DFT results

At the GGA-PBEsol level, Hg2BaLi3 in P6/mmm (wavelength: 555, thickness: 10) shows a reflectance contrast between polarisations at 555 nm of 19 points.

At the GGA-PBEsol level, CuLiSb in F-43m (wavelength: 555, thickness: 10) shows a reflectance contrast between polarisations at 555 nm of 0 points.